Computed values

Task: estimate the PBEsol result for cubic NiCd3 [Pm-3m].
Answer: density of states within about 0.2 eV of the Fermi level 0.410 states/eV per atom, mean Fermi velocity 8.981 10⁵ m/s, shear modulus (Hill average) 31.20 GPa, Young's modulus (Hill average) 84.69 GPa, elastic constant C11 121.3 GPa and elastic constant C12 87.76 GPa

Task: estimate the TPSS result for MnP-type nickel monosilicide [Pnma] (at 2.5 GPa).
Answer: density of states within about 0.2 eV of the Fermi level 0.247 states/eV per atom

Task: estimate the LDA result for Co2Pd [P-3m1] (+1.5% uniaxial strain along [0001]).
Answer: density of states within about 0.2 eV of the Fermi level 0.918 states/eV per atom, mean Fermi velocity 3.610 10⁵ m/s, spin polarisation near the Fermi level -59.53 % and largest spin moment on one atom 1.782 μB

Task: estimate the PBEsol result for a sheet of HfVS4 (+4% biaxial strain in its plane).
Answer: density of states within about 0.2 eV of the Fermi level 0.599 states/eV per atom, spin polarisation near the Fermi level 98.69 %, largest spin moment on one atom 1.021 μB, energy relative to the unstrained cell 27.29 meV/atom and mean in-plane stress, positive in tension 3.113 N/m

Task: estimate the PBE+D3(BJ) result for hexagonal MoTaS2Se2 [P-6m2] (at the lattice parameters of MoReS2Se2).
Answer: density of states within about 0.2 eV of the Fermi level 0.687 states/eV per atom

Q: What does LDA give for monoclinic NbPtS4 [P2/m]?
A: The density of states within about 0.2 eV of the Fermi level is 0.608 states/eV per atom.

Task: estimate the PBE result for monoclinic PtAl4 [C2/m] (at 10 GPa).
Answer: density of states within about 0.2 eV of the Fermi level 0.310 states/eV per atom

Task: estimate the PBE result for cubic Laves phase NbCr2 ((001) biaxial strain, ε∥ = +3%, ε⊥ = 0).
Answer: density of states within about 0.2 eV of the Fermi level 1.147 states/eV per atom, energy relative to the unstrained cell 33.77 meV/atom and mean in-plane stress, positive in tension 12.84 GPa

Task: estimate the RPBE result for trigonal InBPAs [P3m1].
Answer: density of states within about 0.2 eV of the Fermi level 0.050 states/eV per atom

Task: estimate the rSCAN result for trigonal HfPt2Se6 [P-3m1] (-1% axial strain in the [1-100] direction).
Answer: density of states within about 0.2 eV of the Fermi level 0.101 states/eV per atom

Task: estimate the PBE result for tetragonal MoSiC2 [P-4m2].
Answer: density of states within about 0.2 eV of the Fermi level 0.674 states/eV per atom and mean Fermi velocity 3.857 10⁵ m/s

Q: What does PBE+rVV10L give for hcp Ag [P63/mmc]?
A: The density of states within about 0.2 eV of the Fermi level is 0.290 states/eV per atom and the mean Fermi velocity is 13.16 10⁵ m/s.